{"formula": "zinc-blende ZnSe", "xc": "vdW-DF-C09", "computed band gap Eg [eV]": 1.30, "experiment": "band gap 2.67 eV (300 K, direct)"}
{"formula": "BeZn4SSe4", "sg": "R3m", "xc": "PET-OMat-S (machine-learned potential)", "mean atomic volume [Å³/atom]": 21.7}